HSE06+SOC predicts that In₂SnTe (I-42d, tetragonal) has an intrinsic Saa(300 K) of -256 μV/K, an intrinsic Saa(600 K) of -140 μV/K, an intrinsic Saa(900 K) of -110 μV/K, a Seebeck coefficient along c at zero doping and T = 300 K of -257 μV/K, a Seebeck coefficient along c at zero doping and T = 600 K of -139 μV/K and a Seebeck coefficient along c at zero doping and T = 900 K of -106 μV/K.